InGaZnO4 (P2/m, #10), Zn on the In site, Ga and Zn ordered in rows, charge +1, spin 1, on the In site with 6 O at a mean 2.19 Å, about Cs symmetry, nucleus: In with 6 O at 2.14 to 2.22 Å, 2.19 Å from the atom with the most spin, mean of 2 alike; HSE06; quadrupolar coupling constant CQ of ¹¹⁵In 188 MHz; electric field gradient asymmetry parameter 0.65; Voronoi atomic spin population ρ -0.010 electrons; local s-channel spin population (PAW-sphere projection) -0.009 electrons; p-projected spin magnetization within the atom's PAW sphere -0.008 electrons; d-orbital spin population in the atom's PAW sphere 0.003 electrons
bixbyite In2O3, native O interstitial, charge -1, spin 1/2, about C1 symmetry, nucleus: In with 7 O at 2.18 to 2.43 Å, 2.43 Å from the atom with the most spin; DD-PBE0 on HSE06 geometries (remark: this charge is never the stable one); quadrupolar coupling constant CQ of ¹¹⁵In 132 MHz; Voronoi atomic spin population ρ -0.003 electrons